Calculated properties

α-quartz SiO2(0001) with 9.7 geminal silanol groups per nm², after substitution of Cl for OH at 9.7 per nm², recoil ejection of OSiCl3 from the surface, single trajectory, recoil energy 21.11 eV, whole OSiCl3 group kicked along the outward surface normal, 1 O–Si bond to the surface, group's O atom 2.95 Å below the topmost atom, 1.44 nm² cell, 0 K / r2SCAN molecular dynamics / force pulling the OSiCl3 back (at 100.59 fs): 0.52 eV/Å / force pulling the OSiCl3 back (at 122.88 fs): 0.00 eV/Å / force pulling the OSiCl3 back (at 145.61 fs): 0.00 eV/Å